Calculated properties

Compound & Symmetry & Case & Functional & Remark & Result \\
\hline
the reaction TiCpCl3* → TiCl3* + (Cp)* on Si-terminated C54-TiSi2(111) precovered with 3.3 (Cp) per nm² & - & 1.82 nm² cell & optB88-vdW//rev-vdW-DF2 & the same calculation in rev-vdW-DF2 missed its lab check on clean surfaces' barriers; only an estimate, as no saddle converged; the clean surface's cell may differ in width & energy of the transition state less that on the clean surface, both relative to the gas 1.32 eV \\
gallium arsenide & - & As vacancy next to a Te-on-As substitution (VAs–TeAs), net magnetization 0 μB (q = +2), 1 μB (q = +1) & HISS + one-dimensional multiphonon theory with HSE06 coupling & one charge is never the lowest (negative U); such values missed their lab check badly, and real capture can be far faster & direct multiphonon capture cross-section at 300 K (hole capture at charge +1) 4.6e-17 cm² \\
SiH2Cl2 adsorbed on bare Cu(110) & - & coverage 0.93 per nm², intact & vdW-DF2 & the same calculation in r2SCAN+rVV10 missed its lab check; at best metastable, as a reacted form is lower in r2SCAN+rVV10 & adsorption energy (negative if bound) 0.47 eV \\
alpha-alumina & - & Mo-on-Al substitution (MoAl), charge +2, spin 1/2, about C1 symmetry, nucleus: Al with 6 O at 1.80 to 2.06 Å, 2.89 Å from the atom with the most spin & DD-PBE0 on HSE06 geometries & the isotropic part lacks core polarization & isotropic ²⁷Al hyperfine coupling a 18.9 MHz; axial ²⁷Al hyperfine coupling b (A∥ = a + 2b) 1.28 MHz \\
bulk solid HfF4 & C2/c & etch reaction HfF4(s) + 4 CH3COOH(g) → Hf(CH3COO)4(g) + 4 HF(g) & HSE06-D3(BJ)//r2SCAN+rVV10 & only r2SCAN+rVV10 has a lab check's verdict & overall reaction energy per atom removed 2.74 eV \\
bare Cu2O(111) surface & - & C atom (bonded to 3 H and Si; one of 3 alike) of intact adsorbed SiMe3(NMe2), surface concentration Γ = 0.81 nm⁻² & PBEsol ΔSCF on r2SCAN+rVV10 geometries & not checked against measurements; another termination may be more stable; the surface is metastable, as it has a lower form & core-level C 1s binding-energy shift (relative to C bonded to 3 H and Si in gaseous SiMe3(NMe2)) -0.28 eV \\
amorphous In-Zn-O with In:Zn = 5:1 & - & O atom (neighbours In at 2.15 Å (which has 5 O), In at 2.19 Å (6 O), In at 2.19 Å (6 O), In at 2.38 Å (6 O); 3.39 Å from the defect) at an O vacancy holding one H (charge +1; as H on metal; the missing O was bonded to 2 In and 1 Zn; nearest metals Zn at 1.9 Å, In at 2.2 Å, In at 2.6 Å, Zn at 2.7 Å and In at 3.3 Å) & r2SCAN ΔSCF & not checked against measurements; a learned potential made the glass; includes a lasting rearrangement of the glass; without the cell's charged background, about 0.2 eV higher per unit of positive charge & core-level O 1s binding-energy shift (relative to its element's mean in the defect-free film) -0.21 eV \\
α-cristobalite SiO2(101) with 4.9 Cl per nm² & - & etch step (*O)3SiCl + HCl(g) + H2O(g) → (*O)2SiCl2 + *OH + H2O(g) (HCl breaking the Si-O back bond, with H2O as the proton's relay), 1.63 nm² cell & RPBE//r2SCAN+rVV10 & r2SCAN+rVV10 missed its lab check on barriers & activation barrier (from the adsorbed state) 2.10 eV; transition-state energy (relative to the separated reactants) 2.12 eV; reverse barrier (from the adsorbed products) 0.08 eV \\
wurtzite AlN & P63mc & Be on Al's site next to Be on Al's site, charge -1, Cs symmetry, atom: the defect's Be with the shorter distance to its nearest N, with 3 N as neighbours & DFT (r2SCAN) & - & single-atom (Einstein) wavenumber (stiffest axis, with all other atoms held) 649 cm-1; single-atom (Einstein) wavenumber (middle axis, with all other atoms held) 625 cm-1; single-atom (Einstein) wavenumber (softest axis, with all other atoms held) 454 cm-1 \\
monoclinic hafnium oxide & - & Ti-on-Hf substitution next to a Lu-on-Hf substitution (TiHf–LuHf), charge 0, spin 1/2, about C1 symmetry, nucleus: Hf with 7 O at 2.04 to 2.27 Å, 2.27 Å from the atom with the most spin & hybrid DFT (HSE06) & hardly checked against measurements for such a metal; the isotropic part lacks core polarization & isotropic ¹⁷⁷Hf hyperfine coupling a -12.9 MHz; axial ¹⁷⁷Hf hyperfine coupling b (A∥ = a + 2b) -0.61 MHz \\
the reaction cyclo[CCH(O)CH2CH2CHCHCH2CH2]* + O* → cyclo[CCH(O)CH2CH2CCHCH2CH2]* + OH* on Rh(100) & - & - & rev-vdW-DF2 & this method missed its lab check & activation barrier from the separately adsorbed reactants 1.12 eV \\
reactant complex of the gas-phase reaction MoH2Cp2 + Si(OH)(CH3)(OSiH3)2 → MoH(OSi(CH3)(OSiH3)2)Cp2 + H2 & - & singlet; second reactant: a molecular model of a silanol beside a methyl; surface modeled: a low-k organosilicate & ωB97X-D3(BJ) & - & entropy at 298 K and 1 bar relative to the separated reactants -195.2 J/(mol K); total Hirshfeld charge on the first reactant's atoms 0.12 e \\
2D α-In2Se3-like AlGaS2Se with the bottom-to-top atomic sequence S-Al-Se-Ga-S & - & relaxed starting from the polar arrangement, bottom metal 4-fold, top metal 6-fold coordinated & DFT (PBEsol) & not checked against measurements; another form is lower than the polar one & valence band maximum relative to the vacuum above -6.133 eV; conduction band minimum relative to the vacuum above -5.212 eV \\
pre-reaction complex of the gas-phase ligand exchange MoH3Cl + SiH4 → MoH4 + SiH3Cl & - & in the S = 1 spin state & r2SCAN-D4//ωB97X-D3(BJ) & not checked against measurements & enthalpy at 298 K relative to the separated reactants -65.4 kJ/mol \\
monoclinic gallium oxide & - & S-on-O substitution next to a Be-on-Ga substitution (SO–BeGa), charge -1, on the Ga site with 4 O at 1.84 to 1.87 Å and the O site with 3 Ga at 1.84 to 1.94 Å, atom: S with 1 Be at 2.13 Å and 2 Ga at 2.25 to 2.26 Å, part of the defect & DFT (r2SCAN) & - & Bader charge of S (ground state) -1.11 e \\
the gas-phase dissociation LaEt2(OH) → LaEt2 + OH & - & - & CCSD(T)//ωB97X-D3(BJ) & not checked against measurements & bond dissociation energy at 0 K 5.38 eV \\
a single Ga adatom on monolayer 1T-PtSe2 & - & - & transition-state theory on r2SCAN+rVV10 & this method missed its lab check on barriers; may depend on the cell and k-mesh & rate per path of hopping in the easiest direction (25 °C) 2.8e+08 s⁻¹; rate per path of hopping in the easiest direction (100 °C) 1.7e+09 s⁻¹; rate per path of hopping in the easiest direction (250 °C) 1.4e+10 s⁻¹; rate per path of hopping in the easiest direction (400 °C) 4.4e+10 s⁻¹ \\
amorphous In-Ga-O with In:Ga = 1:5 & - & O atom (of a hydroxyl; neighbours Ga at 1.89 Å (which has 4 O), Ga at 2.03 Å (6 O); H at 0.974 Å; 0.97 Å from the defect) at interstitial H (charge +1; as a hydroxyl; nearest metals Ga at 2.3 Å, Ga at 2.5 Å, Ga at 2.5 Å, Ga at 2.7 Å and Ga at 3.2 Å) & r2SCAN with a full core hole & such values missed their lab check; a learned potential made the glass & shift of the onset of the O K-edge absorption (relative to the same atom without the defect) 1.89 eV; shift of the centroid of the O K-edge absorption (relative to the same atom without the defect) 0.78 eV \\
amorphous In-Ga-Zn oxide (In:Ga:Zn = 5:1:3) & - & O atom (bonded to 1 In and 3 Zn; 2.78 Å from the defect) at interstitial H (charge +1; as a hydroxyl; nearest metals Zn at 2.4 Å, Zn at 2.5 Å, Zn at 2.5 Å, In at 2.6 Å and In at 2.7 Å) & DFT (r2SCAN) & such values missed their lab check; a learned potential made the glass; the structure isn't a minimum in HSE06; includes a lasting rearrangement of the glass & quadrupole coupling C_Q of ¹⁷O -2.05 MHz; field-gradient asymmetry η 0.47 \\
TS-2 of aqueous NH2O⁻ attack cleaving the Ge–Ge bond in GeH(OH)2-GeH3, a germanium cluster model & - & 3 further explicit waters, etchant at 1 mol/L, associative path; at this point: Ge-Ge breaks & B3LYP-D4/C-PCM & - & Ge-Ge distance (bond to the leaving group) 3.197 Å; magnitude of the imaginary frequency 96 cm-1 \\
amorphous In-Zn-O with In:Zn = 1:3 & - & Zn atom (bonded to 5 O; 3.57 Å from the defect) at an O vacancy (charge +2; the missing O was bonded to 1 In and 3 Zn; nearest metals Zn at 2.4 Å, In at 2.4 Å, Zn at 2.5 Å, Zn at 2.7 Å and Zn at 2.9 Å) & DFT (r2SCAN) & not checked against measurements; a learned potential made the glass; without the cell's charged background, about 0.2 eV higher per unit of positive charge; with the core hole its sign may differ & initial-state Zn 1s binding-energy shift (relative to its element's mean in the defect-free film) 0.40 eV; initial-state Zn 1s binding-energy shift (relative to the same atom without the defect) 0.04 eV \\
adsorbed cyclo[C(CH3)(SiH2)CHCHCHCH] → adsorbed methylcyclopentadienyl + adsorbed SiH2 on HfSi(210), Si-terminated, axes b < c < a & - & - & harmonic transition-state theory on optB88-vdW//rev-vdW-DF2 & the same calculation in rev-vdW-DF2 missed its lab check on barriers & log10 of the forward rate constant in s⁻¹ (200 °C) 11.3; log10 of the forward rate constant in s⁻¹ (300 °C) 11.9; log10 of the forward rate constant in s⁻¹ (400 °C) 12.2; log10 of the backward rate constant in s⁻¹ (300 °C, per site at unit coverages) 3.2 \\
In2O3 in the amorphous state & - & O atom (bonded to 3 In; to 4 In without the defect; 2.52 Å from the defect) at an O vacancy (charge +2; the missing O was bonded to 3 In; nearest metals In at 2.1 Å, In at 2.2 Å, In at 2.5 Å, In at 3.4 Å and In at 3.8 Å) & DFT (r2SCAN) & not checked against measurements; a learned potential made the glass; without the cell's charged background, about 0.2 eV higher per unit of positive charge; with the core hole its sign may differ & initial-state O 1s binding-energy shift (relative to its element's mean in the defect-free film) -0.65 eV; initial-state O 1s binding-energy shift (relative to the same atom without the defect) -0.02 eV \\
potassium tantalate & Pm-3m, No. 221 & cubic perovskite phase, pure shear stress on the (110) plane in the [1-10] direction & DFT (r2SCAN) & past the first instability in r2SCAN & true shear stress (at 1.4% shear strain) 2.68 GPa; true shear stress (at 3.5% shear strain) 6.64 GPa; true shear stress (at 7% shear strain) 13.0 GPa; true shear stress (at 10.5% shear strain) 18.6 GPa; true shear stress (at 14% shear strain) 23.4 GPa; true shear stress (at 17.5% shear strain) 27.1 GPa \\
a-InGaZnO4 (cooling rate 270 K/ps) & - & O atom (bonded to 1 In, 1 Ga and 2 Zn; 3.13 Å from the defect) at an O vacancy with one H 4.0 Å away (charge +1; as H on metal; the missing O was bonded to 1 In and 2 Zn; the metals nearest to the vacant site are Zn at 1.8 Å, In at 2.2 Å, Zn at 2.3 Å, In at 2.8 Å and Ga at 3.1 Å) & DFT (r2SCAN) & such values missed their lab check; a learned potential made the glass; includes a lasting rearrangement of the glass & quadrupole coupling C_Q of ¹⁷O 3.88 MHz; field-gradient asymmetry η 0.54 \\
alpha-quartz GeO2 & P3121 & F on O's site next to a vacancy of O, charge -1 & DFT (r2SCAN) & such values missed their lab check & initial-state O 1s binding-energy shift from the perfect crystal (mean over 2 atoms 4.2 Å from the defect's centre, the lower in value of 2 sorts there) -0.83 eV; initial-state O 1s binding-energy shift from the perfect crystal (mean over 2 atoms 4.2 Å from the defect's centre, the higher in value of 2 sorts there) -0.67 eV \\
C2/Ni2Al3(10-11) (Al-terminated) & - & - & optB88-vdW//rev-vdW-DF2 & the same calculation in rev-vdW-DF2 missed its lab check & formation energy (against CH4(g) and H2(g)) 3.29 eV \\
rs-GaN with 4.17 cation% Be and 4.17 cation% Ti & - & no applied stress, one SQS realization with cell contents Ga44Be2Ti2N48 & r2SCAN+rVV10 & not checked against measurements & lattice constant a 4.210 Å \\
Ta2AlC & P63/mmc, No. 194 & - & DFT (r2SCAN) & - & mean Bader charge of Ta 1.03 e; mean Bader charge of Al -0.08 e; mean Bader charge of C -1.97 e \\
palladium silicide & P-62m, No. 189 & Co impurity, chemical potentials bounded by the elemental phases or spontaneous vacancy formation, competing compounds not considered & PBEsol on r2SCAN geometries & not checked against measurements; this route is in doubt & equilibrium activation energy of diffusion as an interstitial, from its most stable site (Pd-rich) 2.41 eV; equilibrium activation energy of diffusion as an interstitial, from its most stable site (Si-rich) 3.54 eV \\
silicon & Fd-3m, No. 227 & interstitial Zn at a vacancy Frank partial dislocation, Burgers vector 1/3⟨111⟩, line along ⟨110⟩, fault plane (111), core structure: 5/7 ring, with every atom fourfold, one defect per 15.4 Å of line & DFT (r2SCAN) & not checked against measurements & transition level above the bulk valence band (+2/+1, in the bulk) 0.03 eV; transition level above the bulk valence band (+1/0, in the bulk) 0.40 eV \\
missing N atom near the interface of an Al2O3 film on Al0.25Ga0.75N(0001) & - & in Al0.25Ga0.75N, 0.9 Å from interface 2 (Al0.25Ga0.75N (000-1), N face, against Al2O3), 1 Al + 3 Ga neighbours & hybrid DFT (HSE06) & one site in one model; a metastable level; the defect moves or rebonds away from this site; includes a wider rearrangement of the stack; not converged with the cell's size; this method missed its lab check & transition level above valence band of Al0.25Ga0.75N (+3/+2) 1.50 eV; transition level below conduction band of Al0.25Ga0.75N (+3/+2) 2.22 eV; transition level above valence band of amorphous Al2O3 (+3/+2) 2.53 eV; transition level below conduction band of amorphous Al2O3 (+3/+2) 2.91 eV \\